When HfFe4Rh (F-43m, no. 216) is calculated with r²SCAN, the permittivity at 633 nm (ε1) is -7.8 and the permittivity at 633 nm (ε2) is 30. We ran r²SCAN on VMoRh2 (P4/mmm, no. 123) and found that its mean Bader basin volume (V) is 9.6 Å³, its mean Bader basin volume (Mo) is 13.9 Å³ and its mean Bader basin volume (Rh) is 16.1 Å³. When MgAlSi (P4/nmm, no. 129) is calculated with r²SCAN, the reflectance (450 nm) is 62 %, the reflectance (550 nm) is 38 %, the reflectance (633 nm) is 45 % and the reflectance (650 nm) is 54 %. We ran r²SCAN on Y2Pt6P (R-3m, no. 166) and found that its mean Bader basin volume (Y) is 13.6 Å³, its mean Bader basin volume (Pt) is 19.7 Å³ and its mean Bader basin volume (P) is 11.7 Å³. We ran r²SCAN on Mg2ScTaN4 (P2/m, no. 10) and found that its r2SCAN gap without the coupling is 0.79 eV. We ran r²SCAN on LaSc2NiRh2Sn3 (Amm2, no. 38) and found that its interband ε2 (3 eV) is 17 and its interband ε2 (5 eV) is 9.4. When SrScHfPt2 (I-4m2, no. 119) is calculated with r²SCAN, the colour CIELAB (L*) is 73, the colour CIELAB (a*) is -6, the colour CIELAB (b*) is 8 and the colour CIELAB (C*) is 10. When Zr2TaNbGe2 (Immm, no. 71) is calculated with r²SCAN, the field gradient Vzz (Zr) is -6.29 ×10²¹ V/m², the field gradient's asymmetry (Zr) is 0.02, the quadrupole coupling size (Zr) is 26.8 MHz, the highest NQR line (Zr) is 8.03 MHz, the field gradient Vzz (Ta) is -5.72 ×10²¹ V/m² and the field gradient's asymmetry (Ta) is 0.88.